monoclinic Pt₁₃In₉ (C2/m, no. 12) (r2SCAN structure, axes b < c < a) was studied in PBEsol + Boltzmann transport with a constant relaxation time (remark: the same calculation in r2SCAN missed its lab check on Hall coefficients for a constant mean free path; the mean Hall coefficient's sign depends on the scattering that is assumed), where its direction-averaged ordinary low-field Hall coefficient RH at 295 K (negative for electrons) equals 0.691 ×10⁻¹⁰ m³/C.

Ga-site Y in corundum-type Ga₂O₃ (neutral, 1e20 defects/cm³) was studied in HSE06 (partly with r²SCAN force constants) + T-matrix and Boltzmann transport (remark: the same calculation in r2SCAN missed its lab check), where its mean defect scattering rate of 1.5 THz phonons equals 0.91 ns⁻¹, its mean defect scattering rate of 2 THz phonons equals 3.5 ns⁻¹, its mean defect scattering rate of 3 THz phonons equals 53 ns⁻¹, its mean defect scattering rate of 4 THz phonons equals 80 ns⁻¹, its mean defect scattering rate of 6 THz phonons equals 39 ns⁻¹ and its mean defect scattering rate of 8 THz phonons equals 90 ns⁻¹.

Within a collision-limit estimate on CCSD(T)//PBE0-D3(BJ) with Lindemann falloff, the gas-phase reaction Ti(N(CH3)2)3Cp → Ti(N(CH3)2)2Cp + N(CH3)2 (remark: not checked against measurements) is found to have a common logarithm of an upper bound to k in s⁻¹ at 300 °C, N₂ bath gas at 100 Pa of -6.8.

the product complex of the gas-phase reaction Al(CH3CH(CH3)O)(CH3)2 + B(OH)(OSiH3)2 → Al(OB(OSiH3)2)(CH3)2 + CH3CH(CH3)OH (singlet; second reactant: a molecular model of boron's hydroxyl; surface modeled: silica) was studied in r²SCAN-D4//ωB97X-D3(BJ) (remark: not checked against measurements), where its enthalpy relative to the separated reactants at 298 K equals -139.5 kJ mol⁻¹.

the gas-phase dissociative electron attachment e⁻ + IrCp(CO)(NCMe) → IrCp(NCMe)⁻ + CO (NCMe: acetonitrile) was studied in PBE0-D3(BJ)//ωB97X-D3(BJ) (remark: not checked against measurements), where its Eth (thermochemical, 0 K) equals 2.07 eV.

Within rev-vdW-DF2 on r²SCAN+rVV10 geometries, single Pt atom on unsupported 1H-phase WSe₂ monolayer with one W atom removed (remark: not checked against measurements; leaving the opening costs more) is found to have a top-to-bottom penetration barrier (Eb) from the as-landed adsorbed state of 0.11 eV and a ΔE‡ for upward passage through the sheet, relative to the landing site on the lower face of 0.11 eV.

Within RPBE//rev-vdW-DF2, the reaction Ir(EtCp)(cod)* → Ir(cyclo[CCH2CH2CHCHCH2CH2CH])(EtCp)* + H* on Ir(111) precovered with 0.6 (EtCp) per nm² (1.61 nm² cell, cod: 1,5-cyclooctadiene) (remark: it binds differently on the clean surface) is found to have a transition-state energy relative to that on the clean surface, both referenced to the gas phase of 0.31 eV.

Mo substituting for Sc at the Σ5 (210)[001] symmetric tilt grain boundary in L12 Al3Sc (2.68 solute atoms per nm²) was studied in PBEsol + Landauer transport (remark: the same calculation in r2SCAN missed its lab check on pure metals' clean boundaries; may not be converged), where its change in specific resistance relative to the clean grain boundary equals 0.71 fΩ m², its resistance-area product equals 2.19 fΩ m², its mean electron reflection probability equals 55.9 % and its Landauer–Büttiker conductance per unit area equals 0.2554 ×10¹⁵ S/m².

Al-substituted rutile TiO₂ with interstitial hydrogen (8-f.u. supercell, 1 Al_Ti, 1 H_i) (lowest arrangement found, (001) film at +2% biaxial strain, space group P1, the ideal rutile cell's axes a ≤ b) was studied in r²SCAN+rVV10 (remark: not checked against measurements), where its lattice parameter along the a axis equals 4.611 Å, its unit-cell dimension b equals 4.730 Å, its lattice parameter c equals 2.911 Å, its volume per formula unit equals 31.74 Å^3 and its maximum absolute deviation of the lattice angles α, β, γ from 90° equals 0.8 degrees.

Pt interstitial migration in monoclinic HfZrO₄ (Pc, no. 7) (an ordered alloy, path: the lowest for long-range travel along one line, charge 0) was studied in r2SCAN meta-GGA (remark: a rival form or path lies close; not checked against measurements), where its migration volume ΔVm = ∂Em/∂P equals 0.3 Å^3, its slope of migration energy vs. tensile biaxial strain in the (001) plane equals -114 meV/% and its strain sensitivity of the diffusion (migration) barrier, ∂Em/∂ε, uniaxial stress along [100], tension positive equals -81 meV/%.

Within DD-PBE0, a peroxo defect of charge +2 arising from hole self-trapping in noncrystalline In-Zn oxide (In:Zn molar ratio 1:1) (on atoms within a few Å of an O site at the top of the valence band, originally bonded to Zn at 1.97 Å, Zn at 2.05 Å, In at 2.15 Å, In at 2.19 Å) (remark: a learned potential made the glass; not checked against measurements, and a related check on crystals missed; one site in one model; includes a lasting rearrangement of the glass) is found to have a (2+/0) level's depth below the conduction band minimum of 1.30 eV and a (2+/0) level relative to the valence band maximum of 1.46 eV.

Within r²SCAN on PBEsol geometries, randomly distributed substitutional Al on Cu sites in monoclinic CuAl (C2/m, no. 12) (6.0 per 100 lattice sites, or 12% of the Cu sites) is found to have an approx. Al share of PDOS(EF) of 32 % and an approx. Cu share of PDOS(EF) of 68 %.

Within harmonic transition-state theory on optB88-vdW//rev-vdW-DF2, the reaction SiCH3* → CH3* + Si* on Si-terminated hexagonal MoSi2(10-11) (remark: the same calculation in rev-vdW-DF2 missed its lab check on barriers) is found to have a log10 of the forward rate constant in s⁻¹ at 200 °C of -3.4, a log10 of the forward rate constant in s⁻¹ at 300 °C of -0.6, a log10 of the forward rate constant in s⁻¹ at 400 °C of 1.3 and a base-10 logarithm of the per-site reverse rate constant in s⁻¹ at 300 °C and unit coverages of 0.7.

Within r2SCAN meta-GGA, Mo at the Σ11 (113)[1-10] symmetric tilt grain boundary in fcc Cu (substituting on the most compressed Cu site, one solute atom per 0.85 nm²) (remark: this method missed its lab check) is found to have a solute binding energy relative to a substitutional site in bulk Cu, negative if bound of -0.05 eV.

The band of the rock of CH3 bonded to C (mixed with the N-C stretch of CH2 bonded to C and N; the 3rd highest in wavenumber of 4 such; 2 modes per cell) at the reacting site after the step O-H* + Hf(NEtMe)4 → O-Hf(NEtMe)3* + HNEtMe on amorphous SiO₂ with 4.1 OH/nm² (1.5 nm² cell) was studied in r²SCAN+rVV10 (remark: such values missed their lab check in r2SCAN+rVV10; one small patch, and a learned potential made the glass; the product may have lower forms), where its minimum harmonic wavenumber among the band's modes equals 875 cm⁻¹ and its upper end of the band's harmonic frequency range equals 895 cm⁻¹.

Within BEEF-vdW on rescaled rev-vdW-DF2 geometries, Ti in place of one Co atom 0.9 Å below the Co/Si-terminated CoSi(100) surface (remark: the same calculation in rev-vdW-DF2 missed its lab check on pure metals; the clean slab may be magnetic) is found to have an energy to replace one cobalt atom with titanium, using solid titanium and ferromagnetic solid cobalt as reservoirs of 0.13 eV.